Simulation summary

With LDA, we obtain for S substituting for Cl in Cs2AgInCl6 (space group I4/mmm) (1 in 18) a computed widest gap near the Fermi level of 0.340 eV and a computed gap between filled and empty levels of 0.000 eV. With HSE06, we obtain for the point defect Ag_In in InPdMg₅ (space group P4/mmm) (1 in 4) a density of states within about 0.4 eV of the Fermi level of 0.332 states/eV per atom. Calculations on W₇Mo₂Nb₁₂Hf₇C₂₁ (space group R3) (far pair) with r²SCAN yield a density of states within about 0.4 eV of the Fermi level of 0.294 states/eV per atom. With r²SCAN, we obtain for TiCu2Al (space group Fm-3m) a density of states within about 0.4 eV of the Fermi level of 0.401 states/eV per atom. Calculations on HfCa₂O₄ (space group Pbam) with AM05 yield a computed widest gap near the Fermi level of 3.826 eV and a computed gap between filled and empty levels of 3.826 eV. Calculations on the (100) surface of IrCoNi2Al4 (space group I4mm) (4.0 Å film) with HSE06 yield a density of states within about 0.2 eV of the Fermi level of 0.459 states/eV per atom. Calculations on CuLa₃SiSe₇ (space group P6₃) with PBEsol yield a computed widest gap near the Fermi level of 1.393 eV and a computed gap between filled and empty levels of 1.393 eV. Calculations on the point defect Li_Ge in Ge (6.25% Li) with HSE06 yield a computed gap between filled and empty levels of 0.000 eV. Calculations on the point defect Co_Mn (15-fold site) in Mn₅Si₃ (space group P6₃/mcm) (1 in 20) with PBEsol (remark: doubtful) yield a density of states within about 0.4 eV of the Fermi level of 1.128 states/eV per atom, a spin polarisation near the Fermi level of -4.52 % and a largest spin moment on one atom of 1.323 μB. With PBEsol, we obtain for a (100) slab of RhMnCaP₂ (space group I4̄m2) (7.9 Å film) (remark: doubtful) a net moment of 0.1 μB per atom. With HSE06, we obtain for In substituting for Ta (site 1 of 2) in Ta2CrSe4Te2 (space group P3m1) (1 in 8) a net spin moment of the cell of 8.374 μB and a largest spin moment on one atom of 3.400 μB. Calculations on the (11-20) surface of Pb2SnSTe2 (space group P3m1) (11.0 Å film) with LDA yield a computed smallest direct gap of 0.872 eV. Calculations on HgCs₄P₂ (space group R3̄m) with PBEsol yield a lowest optical phonon at the zone centre (negative if imaginary) of 31.78 cm⁻¹. With r²SCAN, we obtain for Ga₄BAs₃Sb₂ (space group Cm) a lattice constant a of 13.32 Å, a lattice constant b of 4.004 Å and a lattice constant c of 9.821 Å. With PBEsol, we obtain for a (100) slab of Al₂CuNiLa (space group P4/nmm) (4.2 Å film) a surface energy of 1.3 J/m². Calculations on a (100) slab of ZnNa₂PH (space group P2₁/m) (12.0 Å film) with r2SCAN+D3(BJ)-ATM yield a surface energy of 0.4 J/m². With r2SCAN+SOC, we obtain for the (100) surface of beta-MoGe2 (space group I4/mmm) (6.6 Å film) a density of states within about 0.2 eV of the Fermi level of 0.747 states/eV per atom. Calculations on a neutral Nb vacancy (next to 1 Nb and 7 Ta) in Ta4Nb3 (space group R-3m) (28-atom cell) with r²SCAN yield a mean outward shift of the defect site's first shell of neighbours of -0.147 Å and a largest shift of a host atom of 0.225 Å. With PBEsol, we obtain for In substituting for Hg (site 1 of 3) in MgHg3Zn2Te6 (space group P3m1) (1 in 9) (remark: doubtful) a substitution energy of 0.2 eV. Calculations on the point defect V_O⁰ in ReK₃C₄N₄O₂ (space group P1̄) (28-atom cell) with r2SCAN+rVV10 yield a computed gap between filled and empty levels of 0.913 eV. With BEEF-vdW, we obtain for AlPtNb₆ (space group Pm3̄) a density of states within about 0.4 eV of the Fermi level of 1.202 states/eV per atom. With r²SCAN, we obtain for the point defect Te_As (site 3 of 4) in Ga₄ZnAs₄S (space group R3m) (1 in 16) a lattice constant a of 4.018 Å, a lattice constant c of 48.77 Å, a mean distance from the doped site to its 4 nearest neighbours of 2.675 Å and a change in volume per atom of 2.387 %. Calculations on a (100) slab of GaAg₂BO₄ (space group I4̄) (7.3 Å film) with r²SCAN yield an ionization potential of 5.7 eV. Calculations on ZnRh₄Zr₂Sc (space group R3̄m) with BEEF-vdW (remark: doubtful: it includes the strain energy of another functional's geometry) yield an energy of formation of -0.8 eV per atom. With mTASK, we obtain for the point defect Pb_Ge in MnCaGe₂O₇ (space group C2) (1 in 6) a net spin moment of the cell of 9 μB and a largest spin moment on one atom of 3.176 μB. Calculations on a (101̄0) slab of Zn₃PdY₃Si₂ (space group P6̄2m) (5.9 Å film) with r²SCAN yield a surface energy of 1.5 J/m². With r2SCAN+rVV10, we obtain for a neutral Ga vacancy in ZnGa2SnN4 (space group Pmm2) (32-atom cell, from the pure elements) (remark: doubtful: it includes the strain energy of another functional's geometry) a defect formation energy of 6.8 eV. With HISS, we obtain for a (010) slab of Au₄BaAs₂ (space group C2/m) (13.2 Å film) a computed band gap of 0.2 eV. With SOGGA, we obtain for a neutral C vacancy (site 1 of 2) in Ge2Si3C3 (space group Amm2) (32-atom cell) a density of states within about 0.4 eV of the Fermi level of 0.115 states/eV per atom. Calculations on a (112̄0) slab of RbBS₂ (about 8 Å thick, with Na for the outermost Rb) with HSE06 yield a computed band gap of 3.9 eV. Calculations on the point defect W_Zr in Al₅Ni₂Zr (space group I4/mmm) (1 in 5) with PET-OMAD-S (machine-learned potential) yield a substitution energy of 2.0 eV. Calculations on Cd substituting for Sc in Sc2In2GaN5 (space group Immm) (1 in 6) with PBEsol yield a substitution energy of 6.0 eV.